Simulation summary

Within HSE06 + SOC, negative charge carriers (e⁻) in Na3PaF8 (I4/mmm, No. 139) (remark: The electrons are so heavy that they may hop rather than move in bands, which the calculation assumes) is found to have a Seebeck coefficient α for a doping density of 1e+18/cm³ at 900 K of -872 μV/K, a Seebeck coefficient α for a doping density of 1e+19/cm³ at 900 K of -673 μV/K, a Seebeck coefficient α for a doping density of 1e+20/cm³ at 900 K of -475 μV/K and a Seebeck coefficient α for a doping density of 1e+21/cm³ at 900 K of -274 μV/K. Within HSE06 + SOC, negative charge carriers (e⁻) in CaLa4Cu6S10 (P-1, No. 2) is found to have a Seebeck coefficient α for a doping density of 1e+18/cm³ at 900 K of -732 μV/K, a Seebeck coefficient α for a doping density of 1e+19/cm³ at 900 K of -533 μV/K, a Seebeck coefficient α for a doping density of 1e+20/cm³ at 900 K of -336 μV/K and a Seebeck coefficient α for a doping density of 1e+21/cm³ at 900 K of -150 μV/K. Hole-type charge carriers in CdAl4P4Se (R3m, No. 160) was studied in r2SCAN + SOC, where its Seebeck coefficient α for a doping density of 1e+18/cm³ at 900 K equals 643 μV/K, its Seebeck coefficient α for a doping density of 1e+19/cm³ at 900 K equals 446 μV/K, its Seebeck coefficient α for a doping density of 1e+20/cm³ at 900 K equals 260 μV/K and its Seebeck coefficient α for a doping density of 1e+21/cm³ at 900 K equals 131 μV/K. Electrons in Sc4Zr3O12 (P1) was studied in r2SCAN + SOC, where its Seebeck coefficient α for a doping density of 1e+18/cm³ at 900 K equals -793 μV/K, its Seebeck coefficient α for a doping density of 1e+19/cm³ at 900 K equals -595 μV/K, its Seebeck coefficient α for a doping density of 1e+20/cm³ at 900 K equals -397 μV/K and its Seebeck coefficient α for a doping density of 1e+21/cm³ at 900 K equals -204 μV/K.